DFT results

Within GAM, Ba2GeTe4 [P21/m] (remark: doubtful) is found to have a CBM effective mass of 0.75 m0.
Within GGA-PBEsol, a (100) slab of Mg2MnSe3 [Imm2] (4.2 Å film) (remark: not the ground state) is found to have an ionization energy of 5.39 eV.
Within PBEsol+D3, a freestanding sheet of ordered GaSe0.75S0.25 [Cm] (2 layers) (remark: doubtful) is found to have a conduction band minimum below the vacuum level of 4.03 eV.
A neutral Ir vacancy in VIr2Co [P4/mmm] (32-atom cell) was studied in HSE, where its mean density of states in a window of roughly ±0.4 eV centred on EF equals 0.400 states/eV per atom.
Within HSE, substitutional Hf on the Nb site in Ti2NbSn [P42/mmc] (1 in 8) is found to have an energy of substitution of 0.08 eV.
A neutral S vacancy (site 1 of 7) in P2S7 [P-1] (36-atom cell, P-rich) was studied in vdW-DF-C09, where its formation energy equals 1.48 eV.
A neutral Ti-on-Pd antisite (14-fold site) in Ti3Pd4 [R-3] (28-atom cell, Pd-rich) was studied in r²SCAN, where its formation energy equals 2.38 eV.
Within GGA-PBEsol, Co4Pd [P-3m1] is found to have a net magnetization of 1.39 μB/atom.